Formula; Case; Functional; Remark; Reaction energy (electronic) [eV]; Reaction free energy at 200 °C with each gas at 1 bar [eV]; Reaction free energy at 300 °C with each gas at 1 bar [eV]; Reaction free energy at 400 °C with each gas at 1 bar [eV]
reaction Mo(acac)3(g) + 3/4 NH3(g) → Mo(s) + 3 CH3CHO(g) + 21/8 C2H4(g) + 3/4 HCN(g) + 3 CO(g); acac: acetylacetonate; optB88-vdW//rev-vdW-DF2; this method missed its lab check, putting depositions too far uphill; 8.91; 2.15; 0.89; -0.35
reaction Ru(PhEt)(chd)(g) + 8 NH3(g) → Ru(s) + C6H6(g) + 8 HCN(g) + 14 H2(g); PhEt: ethylbenzene, chd: 1,3-cyclohexadiene; optB88-vdW//rev-vdW-DF2; this method missed its lab check, putting depositions too far uphill; 16.25; 3.94; 2.05; 0.13
reaction Rh(EtCp)(CO)2(g) → Rh(s) + cyclo[C(CHCH3)CHCHCHCH](g) + 2 CO(g) + 1/2 H2(g); -; rev-vdW-DF2; this method missed its lab check, putting depositions too far uphill; 2.54; 0.55; 0.19; -0.17